Simulation summary

According to BLYP, wolframite-type magnesium molybdate has an E_form of -2.57 eV atom⁻¹. When MgMoO4 (C2/m) is measured, the formation enthalpy is -329.9 kcal/mol (298 K).

According to r²SCAN+D3(BJ)-ATM, rhombohedral CGa4Cl6O (R3m, #160) has a mean atomic volume of 25.4 A^3/atom.